Computed values

When tetragonal NiNbTa$_{2}$ in P4/mmm is calculated with DFT (LDA), the density of states within about 0.2 eV of the Fermi level is 1.045 states/eV per atom and the mean Fermi velocity is 3.513 10⁵ m/s.

When GaInNAs in Pmn21 is calculated with r2SCAN+rVV10, the density of states within about 0.2 eV of the Fermi level is 0.015 states/eV per atom.